Simulation summary

When a (001) film of MnS (about 12 Å thick, with Fe for the outermost Mn) is calculated with DFT-PBEsol, the vacuum work function is 4.55 eV.